First-principles data

Within r2SCAN+SOC, a (110)-oriented surface of Y2PdGa (space group #123) (slab thickness = 12.4 Å) (remark: doubtful) is found to have an average DOS within approximately ±0.2 eV of the Fermi level of 0.635 states/eV per atom. Within GFN1-xTB (tight binding), NbMoWSe6 (space group #8) is found to have a volume per atom of 18.4 Å^3/atom. NiAu2Zn3 (space group #123) was studied in GGA-PBEsol, where its volume per atom equals 14.0 Å^3/atom. Within N12, Na incorporated on the Mg sublattice in MgCN2 (space group #166) (site fraction 1/16) (remark: doubtful) is found to have a cell spin magnetic moment of 0.462 μB and a highest spin moment of any atom of 0.015 μB. A (010)-oriented surface of YHOSe (space group #11) (slab thickness = 9.9 Å) was studied in HSE06, where its calculated band gap equals 3.48 eV. Ga4AlBAs4Sb2 (space group #8) was studied in BEEF-vdW, where its energy relative to the composition-weighted average of Ga2BAs2Sb and Ga2AlAs2Sb in their Imm2 forms equals 16.16 meV/atom. Within GGA-PBEsol, a (11-20)-oriented surface of BaMgAsH (space group #156) (slab thickness = 9.0 Å) is found to have an IP of 4.27 eV. A (010)-oriented surface of CdSnZnO3 (space group #11) (slab thickness = 6.6 Å) was studied in r²SCAN, where its IP equals 5.07 eV. Within HSEsol+SOC, a (11-20)-oriented surface of VNiGa (space group #194) (slab thickness = 6.2 Å) is found to have a calculated band gap of 0.00 eV. Sn incorporated on the Si sublattice in alpha-Ti3C2Si (site fraction 1/8) was studied in HSE06, where its average DOS within approximately ±0.4 eV of the Fermi level equals 0.253 states/eV per atom. A neutral native Se interstitial in Y6CSe5 (space group #12) (pure-element reservoirs, 36-atom supercell) was studied in rev-vdW-DF2 (remark: doubtful: it includes the strain energy of another functional's geometry), where its defect formation enthalpy ΔHf equals 1.40 eV. IrGe (space group #198) was studied in r²SCAN, where its lattice parameter along the a axis equals 4.887 Å, its mass density equals 15.07 g/cm³, its mean nearest-neighbour (NN) spacing equals 2.553 Å and its average distance from Ir to its 13 nearest neighbors equals 2.815 Å.